Computed values

With PET-OMat-S (machine-learned potential), we obtain for orthorhombic CdZn₄SeTe₄ [Imm2] a bulk modulus B of 43 GPa.